When a 2D form of PbPtSe4 is calculated with BLYP, the ionization potential is 5.13 eV.
We ran r2SCAN+rVV10 on a 2D form of ordered Sb2Se1.5S1.5 (remark: doubtful) and found that its ionization potential is 5.24 eV.
We ran r2SCAN on a 2D form of MoWS2Te2 (remark: doubtful) and found that its ionization potential is 5.92 eV.
When a 2D form of In2BiSbSe3Te3 is calculated with r2SCAN (remark: doubtful), the ionization potential is 5.92 eV.
We ran HSE06 on a 2D form of BiSbTe3 (remark: doubtful) and found that its ionization potential is 5.36 eV.
We ran PBE+U on a 2D form of molybdenum trisulfide and found that its ionization potential is 6.12 eV.
We ran PBE on a 2D form of PbFI (isotropic in-plane strain of +0.75%) and found that its ionization potential is 6.60 eV.
We ran r2SCAN on a 2D form of VReSe4 (at the lattice parameters of VReS4) and found that its ionization potential is 5.16 eV.
When a 2D form of ordered Cd0.5Zn0.5F2 (uniaxial strain ε_xx = +3.6%, x ∥ shortest lattice vector) is calculated with PBEsol, the ionization potential is 8.70 eV.
We ran PBE on a 2D form of tin diselenide and found that its ionization potential is 6.24 eV.
We ran BLYP on a 2D form of ordered W0.5Mo0.5S2 and found that its ionization potential is 5.57 eV.
We ran PBE on a 2D form of WRe2S3Se3 (isotropic in-plane strain of +2%) (remark: doubtful) and found that its ionization potential is 4.58 eV.
We ran PBE on a 2D form of ordered InSe0.5S0.5 (remark: doubtful) and found that its ionization potential is 6.25 eV.
We ran PBE0@PBE on a 2D form of cadmium sulfide and found that its ionization potential is 6.15 eV.
We ran PBEsol on a sheet of MoSSe (+1% biaxial strain in its plane) (remark: doubtful) and found that its ionization potential is 5.51 eV.
We ran r2SCAN+rVV10 on a 2D form of SrSnO2 (remark: doubtful) and found that its ionization potential is 4.72 eV.
When a sheet of GeSb2Se4 is calculated with HSE06 (remark: doubtful), the ionization potential is 5.00 eV.
We ran PW91 on a sheet of PbO (on the lattice of SnO) and found that its ionization potential is 4.76 eV.
When a 2D form of HfSn3S8 is calculated with WC, the ionization potential is 6.62 eV.
We ran PBEsol+SOC on a 2D form of ordered In0.5Ga0.5S (isotropic in-plane strain of +3%) (remark: doubtful) and found that its ionization potential is 6.32 eV.
When a sheet of Bi3SbTe6 is calculated with HSE06, the ionization potential is 5.57 eV.
When a 2D form of MnClI is calculated with HSE06 (remark: not the ground state; doubtful), the ionization potential is 6.12 eV.
When a sheet of Bi2AsSb3Se4Te5 (-1.2% uniaxial strain along a shortest lattice vector) is calculated with LDA (remark: doubtful), the ionization potential is 5.09 eV.
When a 2D form of gallium selenide is calculated with r2SCAN, the ionization potential is 6.07 eV.
When a 2D form of lanthanum chloride is calculated with revPBE, the ionization potential is 8.20 eV.
When a sheet of GeBiSbTe4 is calculated with r2SCAN (remark: doubtful), the ionization potential is 4.78 eV.
When a 2D form of Sb2Te2Se is calculated with PBEsol, the ionization potential is 5.00 eV.
When a 2D form of HfSnMoS6 is calculated with PBE, the ionization potential is 5.82 eV.
When a 2D form of In2GaSe3 is calculated with PBEsol, the ionization potential is 5.85 eV.
We ran r2SCAN+SOC on a 2D form of ordered In0.5Ga0.5Se (remark: doubtful) and found that its ionization potential is 6.00 eV.
When a 2D form of zirconium disulfide (isotropic in-plane strain of +1.5%) is calculated with HSE06@PBE, the ionization potential is 7.45 eV.
We ran rSCAN on a 2D form of bismuth tellurochloride and found that its ionization potential is 6.34 eV.